First-principles data

Within r2SCAN shifted to the HSE06 gap, BaLuF5 (space group C2/c, monoclinic) is found to have an onset of direct absorption at 1 per μm of 9.77 eV, a calculated onset above band gap of 0.28 eV, an onset of direct absorption at 10 per μm of 10.11 eV, a direct absorption at 589 nm of 0.00 per μm and an efficiency of an ideal solar cell 0.5 μm thick by direct absorption of 0.0 %.
RbC2N7O6 (space group P-1, triclinic) was studied in r2SCAN shifted to the HSE06 gap, where its onset of direct absorption at 1 per μm equals 4.06 eV, its calculated onset above band gap equals 0.16 eV, its onset of direct absorption at 10 per μm equals 4.37 eV, its direct absorption at 589 nm equals 0.00 per μm and its efficiency of an ideal solar cell 0.5 μm thick by direct absorption equals 0.0 %.
Na5CrCl8 (space group Cmmm) was studied in r2SCAN+U+rVV10 shifted to the HSE06 gap, where its onset of direct absorption at 1 per μm equals 4.37 eV, its calculated onset above band gap equals 0.13 eV, its onset of direct absorption at 10 per μm equals 4.81 eV, its direct absorption at 589 nm equals 0.00 per μm and its efficiency of an ideal solar cell 0.5 μm thick by direct absorption equals 0.0 %.
Within r2SCAN+rVV10 shifted to the HSE06 gap, Au(HF2)F4 (space group C2, monoclinic) is found to have an onset of direct absorption at 1 per μm of 3.73 eV, a calculated onset above band gap of 0.18 eV, an onset of direct absorption at 10 per μm of 3.89 eV, a direct absorption at 589 nm of 0.00 per μm and an efficiency of an ideal solar cell 0.5 μm thick by direct absorption of 0.5 %.
Within r2SCAN+rVV10 shifted to the HSE06 gap, Ba2(C2O4)2·7H2O (space group C2/c, monoclinic) is found to have an onset of direct absorption at 1 per μm of 5.63 eV, a calculated onset above band gap of 0.18 eV, an onset of direct absorption at 10 per μm of 6.58 eV, a direct absorption at 589 nm of 0.00 per μm and an efficiency of an ideal solar cell 0.5 μm thick by direct absorption of 0.0 %.
CsAgDyCl5 (space group C2/c, monoclinic) was studied in r2SCAN+rVV10 shifted to the HSE06 gap (remark: 4f levels left out), where its onset of direct absorption at 1 per μm equals 5.10 eV, its calculated onset above band gap equals 0.30 eV, its onset of direct absorption at 10 per μm equals 5.71 eV, its direct absorption at 589 nm equals 0.00 per μm and its efficiency of an ideal solar cell 0.5 μm thick by direct absorption equals 0.0 %.
CrSi4O10 (space group P-1, triclinic) was studied in r2SCAN+U shifted to the HSE06 gap, where its onset of direct absorption at 1 per μm equals 3.75 eV, its calculated onset above band gap equals 0.03 eV, its onset of direct absorption at 10 per μm equals 5.18 eV, its direct absorption at 589 nm equals 0.00 per μm and its efficiency of an ideal solar cell 0.5 μm thick by direct absorption equals 0.3 %.
CsGdBeF6 (space group P2_1/m, monoclinic) was studied in r2SCAN shifted to the HSE06 gap, where its onset of direct absorption at 1 per μm equals 9.73 eV, its calculated onset above band gap equals 0.12 eV, its onset of direct absorption at 10 per μm equals 9.89 eV, its direct absorption at 589 nm equals 0.00 per μm and its efficiency of an ideal solar cell 0.5 μm thick by direct absorption equals 0.0 %.
Within r2SCAN+rVV10 shifted to the HSE06 gap, C10H8ClN (space group Pca2_1, orthorhombic) is found to have an onset of direct absorption at 1 per μm of 3.84 eV, a calculated onset above band gap of 0.00 eV, an onset of direct absorption at 10 per μm of 3.89 eV, a direct absorption at 589 nm of 0.00 per μm and an efficiency of an ideal solar cell 0.5 μm thick by direct absorption of 0.2 %.
UBr4F (space group I4/m) was studied in r2SCAN+rVV10 shifted to the HSE06 gap, where its onset of direct absorption at 1 per μm equals 3.04 eV, its calculated onset above band gap equals 0.33 eV, its onset of direct absorption at 10 per μm equals 3.39 eV, its direct absorption at 589 nm equals 0.00 per μm and its efficiency of an ideal solar cell 0.5 μm thick by direct absorption equals 3.8 %.
GaAl3O6 (space group P-1) was studied in r2SCAN shifted to the HSE06 gap, where its onset of direct absorption at 1 per μm equals 5.99 eV, its calculated onset above band gap equals 0.23 eV, its onset of direct absorption at 10 per μm equals 6.88 eV, its direct absorption at 589 nm equals 0.00 per μm and its efficiency of an ideal solar cell 0.5 μm thick by direct absorption equals 0.0 %.
Na2Cd3(P2O7)2 (space group P-1, triclinic) was studied in r2SCAN shifted to the HSE06 gap, where its onset of direct absorption at 1 per μm equals 6.14 eV, its calculated onset above band gap equals 1.01 eV, its onset of direct absorption at 10 per μm equals 6.95 eV, its direct absorption at 589 nm equals 0.00 per μm and its efficiency of an ideal solar cell 0.5 μm thick by direct absorption equals 0.0 %.